DFT results

Ga2Al5Sb7 (R3m) (+2% biaxial strain in the (0001) plane, other dimensions held) was studied in PBEsol (remark: doubtful: the gap is so narrow that the bands may be inverted), where its reciprocal of the direction-averaged inverse hole effective mass equals 0.092 m_0.

Within rev-vdW-DF2, orthorhombic CrSCl (chromium thiochloride) (Pmmn) (biaxially strained by +0.5% in the (001) plane) (remark: doubtful: the gap is so narrow that the bands may be inverted) is found to have a reciprocal of the direction-averaged inverse hole effective mass of 0.380 m_0.